Cd-substituted GaP (F-43m, 1.56% Cd occupancy on the Ga site, 3.9×10²⁰ cm⁻³), periodic array of neutral dopants, at the undoped r2SCAN lattice | r2SCAN (remark: the same calculation in HSE06 missed its lab check) | relative change in the optical effective mass due to spin-orbit coupling for the undoped host at the same hole density in the rigid-band approximation 7 %